Within dielectric-dependent r2SCAN hybrid on r2SCAN geometries, interstitial Ti at the perfect 60° dislocation in silicon in #227 (Burgers vector 1/2⟨110⟩, line along ⟨110⟩, glide plane (111), core structure: glide set, with a 5/7 ring and its core atoms paired along the line, one defect per 15.4 Å of line) (remark: the same calculation in r2SCAN missed its lab check) is found to have a binding energy to the dislocation (positive if they attract, charge +1) of 0.32 eV.